At the DFT-r2SCAN level, Zr3Se4 (P-1) shows a density of states within about 0.4 eV of the Fermi level of 0.525 states/eV per atom.
At the DFT-PBEsol level, Sc4HfZr3Ir4Co4 (P-43m) shows a density of states within about 0.4 eV of the Fermi level of 0.664 states/eV per atom, a spin polarisation near the Fermi level of 1.45 %, a largest spin moment on one atom of 0.973 μB and an energy of mixing from ScHfIrCo and ScZrIrCo in the F-43m structure of 1.090 meV/atom.
According to DFT-HSE06, a Zn dopant on an Al site (Zn_Al) in La5GaAl2 (I4/mcm) (1 in 8) has a density of states within about 0.4 eV of the Fermi level of 0.830 states/eV per atom.
At the DFT-r2SCAN level, Ag4Cu5 (C2/m) shows a density of states within about 0.4 eV of the Fermi level of 0.276 states/eV per atom.
At the MS-B86bl level, a Pb dopant on a Hf site (Pb_Hf) in Hf2GaN (R-3m) (1 in 14) shows a density of states within about 0.4 eV of the Fermi level of 0.355 states/eV per atom.
According to revTPSS, Pa3P4 (I-43d) has a density of states within about 0.4 eV of the Fermi level of 1.310 states/eV per atom.
According to DFT-HSE06, AuZnGe (F-43m) has a density of states within about 0.4 eV of the Fermi level of 0.242 states/eV per atom.
According to DFT-PBEsol, a S dopant on a N site (S_N) in K3N (P63/mcm) (1 in 6) has a density of states within about 0.4 eV of the Fermi level of 0.777 states/eV per atom.
According to DFT-PBEsol, neutral Au on the Rh site (Au_Rh) (site 1 of 2) in Y4Rh3Au (P4/mmm) (32-atom cell) has a density of states within about 0.4 eV of the Fermi level of 0.567 states/eV per atom.
According to DFT-r2SCAN, Hf2ZrCoNi2Al3 (Amm2) has a density of states within about 0.4 eV of the Fermi level of 0.603 states/eV per atom and an energy of mixing from Zr3CoNi2Al3 and Hf3CoNi2Al3 in the P-62m structure of 0.316 meV/atom.
At the SCAN+rVV10 level, a Co dopant on a Pt site (Co_Pt) (10-fold site) in MoPt2Si3 (Pmc21) (1 in 8) shows a density of states within about 0.4 eV of the Fermi level of 0.193 states/eV per atom.
At the DFT-PBEsol level, a vanadium dopant on a Mo site in TiMoC2 (R-3m) (1 in 7) shows a density of states within about 0.4 eV of the Fermi level of 0.356 states/eV per atom.
At the r²SCAN+SOC level, Zr2TiC (P-6m2) (remark: doubtful: the average over energy may be far from the value at the Fermi level itself, and can even change the other way) shows a density of states within about 0.4 eV of the Fermi level of 0.764 states/eV per atom.
At the HSE03 level, a neutral Al vacancy (site 1 of 2) in WAlN2 (P3m1) (32-atom cell) shows a density of states within about 0.4 eV of the Fermi level of 0.232 states/eV per atom.
According to MS0, In3Sn4 (I4/mmm) has a density of states within about 0.4 eV of the Fermi level of 0.481 states/eV per atom.
At the DFT-PBEsol level, a Pb dopant on an Al site (Pb_Al) in ZrCo2Al (Fm-3m) (1 in 8) shows a density of states within about 0.4 eV of the Fermi level of 0.580 states/eV per atom, a spin polarisation near the Fermi level of 31.58 %, a net spin moment of the cell of 8.898 μB and a largest spin moment on one atom of 0.712 μB.
According to DFT (LDA), a C dopant on a B site (C_B) in Sr2Pt6BSb (R-3m) (1 in 4) (remark: doubtful) has a density of states within about 0.4 eV of the Fermi level of 0.333 states/eV per atom.
At the vdW-DF3-opt1 level, La6PtZn5 (Cmmm) shows a density of states within about 0.4 eV of the Fermi level of 0.877 states/eV per atom.
According to DFT (LDA), Ca2MgCu4Si3 (C222) has a density of states within about 0.4 eV of the Fermi level of 0.405 states/eV per atom.
At the DFT-PBEsol level, Zr10Ti2PdIn3 (P4mm) (middle pair) shows a density of states within about 0.4 eV of the Fermi level of 1.103 states/eV per atom and an interaction energy of the pair (negative for attraction) of -0.239 eV.
According to DFT-HSE06, a W dopant on a vanadium site (W_V) in TaVSi2As2 (P4mm) (1 in 4) has a density of states within about 0.4 eV of the Fermi level of 0.181 states/eV per atom.
According to r²SCAN+rVV10, Sr2NiZn2P3 (P63/mmc) has a density of states within about 0.4 eV of the Fermi level of 0.312 states/eV per atom and a largest spin moment on one atom of 0.242 μB.
According to DFT-HSE06, V4W3 (I4/mmm) has a density of states within about 0.4 eV of the Fermi level of 0.844 states/eV per atom.
At the DFT-PBEsol level, ZrTi2N3 (I4/mmm) shows a density of states within about 0.4 eV of the Fermi level of 0.393 states/eV per atom.